At the HSE06 level, the point defect Ge<sub>Ti</sub> (site 2 of 5) in HfTi<sub>5</sub>N<sub>4</sub>O<sub>6</sub> (Cm) (sublattice concentration 1/15) shows a theoretical largest energy gap near the Fermi level of 3.044 eV and a theoretical energy separation between the highest filled and lowest empty states of 3.044 eV.
According to PBEsol, a neutral Ga-on-V antisite in VCuGa2 (P4/mmm) (32-atom cell) has a mean density of states in a window of roughly ±0.4 eV centred on E<sub>F</sub> of 0.486 states/eV per atom.
According to PBEsol, IrCuO<sub>3</sub> (C2/m) has a ΔE<sub>f</sub> of -0.68 eV atom⁻¹.
At the r²SCAN level, Cr<sub>8</sub>BC<sub>3</sub> (P422) (remark: doubtful: the reference from which the result counts may be unsound) shows a ΔE<sub>f</sub> of 0.12 eV atom⁻¹.
According to PBEsol+D3, the neutral point defect Ge<sub>i</sub> in ordered Ge<sub>0.75</sub>Si<sub>0.25</sub>C (P-6m2) (32 atoms per supercell, pure elements as reference) (remark: doubtful: it includes the strain energy of another functional's geometry) has a defect formation enthalpy ΔH<sub>f</sub> of -0.21 eV.
At the PET-OMat-S (machine-learned potential) level, the point defect S<sub>As</sub> (site 1 of 4) in CdAl<sub>4</sub>As<sub>4</sub>Se (R3m) (sublattice concentration 1/16) shows a substitutional energy of -0.32 eV.
According to HSE06, the (10-10) GaAl<sub>2</sub>P<sub>3</sub> surface (P31m) (t<sub>film</sub> = 17.3 Å) has a surface energy of 0.82 J/m2.
According to vdW-DF3-opt2, the neutral point defect Vac<sub>In</sub> (site 3 of 8) in In<sub>8</sub>P<sub>4</sub>As<sub>3</sub>Sb (Cm) (32 atoms per supercell, pure elements as reference) (remark: doubtful: it includes the strain energy of another functional's geometry) has a defect formation enthalpy ΔH<sub>f</sub> of 3.39 eV.
According to r2SCAN+SOC, the point defect Zr<sub>Hf</sub> (site 2 of 2) in Hf<sub>4</sub>GaSnN<sub>2</sub> (P-6m2) (sublattice concentration 1/16) (remark: doubtful: it includes the strain energy of another functional's geometry) has a substitutional energy of -0.15 eV.
At the HSE06 level, SrH<sub>2</sub>PbO<sub>2</sub>Br<sub>2</sub> (Cm) shows a lattice constant a of 11.62 Å, a cell length b of 4.090 Å and a c lattice constant of 7.550 Å.
According to r²SCAN, LaGaSbBi (C222<sub>1</sub>) has a theoretical energy gap of 0.00 eV.
At the vdW-DF2 level, Al<sub>4</sub>Ni (C2/m) shows a mean density of states in a window of roughly ±0.4 eV centred on E<sub>F</sub> of 0.349 states/eV per atom.
According to PBEsol, the point defect W<sub>Co</sub> in Mn<sub>2</sub>CoAl (F-43m) (doped with 25% tungsten) (remark: doubtful: the moment doesn't fit the electron count, so bands are partly filled on this k-mesh) has a net μ<sub>spin</sub> per cell of 5.235 Bohr magnetons and a maximum local spin moment of 2.213 Bohr magnetons.
According to SCAN, GaAl3P2As2 (Amm2) has a ΔE<sub>f</sub> of -0.60 eV atom⁻¹.
At the rMS-RPBEl level, the point defect B<sub>Co</sub> in delafossite PdCoO<sub>2</sub> (sublattice concentration 1/7) (remark: doubtful: it includes the strain energy of another functional's geometry) shows a substitutional energy of -0.39 eV.
At the HSE06 level, the neutral point defect Au<sub>Sr</sub> in SrAuF<sub>4</sub> (I4/mcm) (24-atom host supercell) shows a mean density of states in a window of roughly ±0.4 eV centred on E<sub>F</sub> of 0.418 states/eV per atom.
According to HSE12s, Hg3Zn5FeSe9 (Cm) (close pair) has a theoretical energy separation between the highest filled and lowest empty states of 0.898 eV, a net μ<sub>spin</sub> per cell of 8 Bohr magnetons and a maximum local spin moment of 3.678 Bohr magnetons.
At the BLYP level, a (001)-cut slab of LaIrGe<sub>2</sub> (around 9 Å in thickness) shows a work function Φ of 3.41 eV.
According to TM, the point defect Ni<sub>Al</sub> (site 1 of 3) in orthorhombic MnAl<sub>6</sub> (sublattice concentration 1/24) has a mean density of states in a window of roughly ±0.4 eV centred on E<sub>F</sub> of 0.479 states/eV per atom.
At the PBEsol level, the (110) surface of V4CrMn3 (P4/mmm) (10.1 Å film) shows a surface energy of 3.43 J/m2.
At the HSE06 level, a neutral Sr interstitial in SrPbTeO6 (P312) (27-atom cell, from the pure elements) (remark: doubtful: it includes the strain energy of another functional's geometry) shows a defect formation enthalpy ΔH<sub>f</sub> of -3.08 eV.
According to r2SCAN+SOC, MoSi2-type Au<sub>2</sub>Al has a ΔE<sub>f</sub> of -0.33 eV atom⁻¹. As measured, Au2Al (γ) has a formation enthalpy of -104.7 kJ/mol.
At the rVV10 level, a neutral In vacancy in InGa3Te2Se2 (R3m) (32-atom cell) (remark: doubtful: the moment doesn't fit the electron count, so bands are partly filled on this k-mesh) shows a net μ<sub>spin</sub> per cell of 0.627 Bohr magnetons and a maximum local spin moment of 0.129 Bohr magnetons.
According to HSE06, the (010) surface of La2CoMnO6 (P21/c) (10.8 Å film) has a mean distance to the closest neighbouring atom of 1.986 Å, an extent of the slab's atomic coordinates along the surface normal of 10.25 Å and a separation of the closest pair of atoms of 1.790 Å.
According to r²SCAN, the (11-20) Mg<sub>4</sub>PtSi<sub>2</sub> surface (R-3m) (t<sub>film</sub> = 4.4 Å) has a surface energy of 0.91 J/m2.
According to HISS, the (101) VW<sub>4</sub>Si<sub>3</sub> surface (I4/mcm) (t<sub>film</sub> = 6.4 Å) has a work function Φ of 4.61 eV.
According to HSE06, the point defect Se<sub>Te</sub> (site 6 of 6) in Cd<sub>2</sub>ZnTe<sub>3</sub> (P1) (sublattice concentration 1/12) (remark: doubtful: it includes the strain energy of another functional's geometry) has a substitutional energy of -0.31 eV.
According to r²SCAN, K substituting for La in tetragonal LaVO4 (I41/amd) (1 in 6) (remark: doubtful) has a substitutional energy of 10.90 eV.
At the r²SCAN level, the neutral point defect Vac<sub>Mo</sub> (site 1 of 2) in W<sub>3</sub>Mo<sub>4</sub> (I4/mmm) (35-atom host supercell) shows a mean density of states in a window of roughly ±0.4 eV centred on E<sub>F</sub> of 0.532 states/eV per atom.
At the HSE06 level, the neutral point defect Vac<sub>Y</sub> in Y<sub>2</sub>Ir<sub>4</sub>GaGe<sub>3</sub> (P-4m2) (30 atoms per supercell, pure elements as reference) (remark: doubtful: it includes the strain energy of another functional's geometry) shows a defect formation enthalpy ΔH<sub>f</sub> of 4.54 eV.
According to HSE06, Mg<sub>2</sub>CuInS<sub>4</sub> (I-42m) has a ΔE<sub>f</sub> of -1.10 eV atom⁻¹.
At the r²SCAN level, the point defect In<sub>Ga</sub> (site 3 of 4) in Ga<sub>4</sub>Al<sub>3</sub>P<sub>2</sub>As<sub>5</sub> (R3m) (sublattice concentration 1/12) shows a substitutional energy of 0.37 eV.